Computed values

Task: estimate the transition-state theory on HSE06-D3(BJ)//r2SCAN+rVV10 with a CCSD(T) cluster correction result for the reaction O-H* + AlH3(NMe3) → O-AlH2(NMe3)* + H2 (first ligand exchange) on α-cristobalite SiO2(101) with a single-silanol density of 4.9 nm⁻² (simulation box cross-sectional area: 1.63 nm2) (remark: r2SCAN+rVV10 missed its lab check on barriers; this method's largest rise lies between other states).
Answer: log10(k/s⁻¹) from the adsorbed state at 300 °C 8.1 and log10(k/s⁻¹) from the adsorbed state at 400 °C 8.6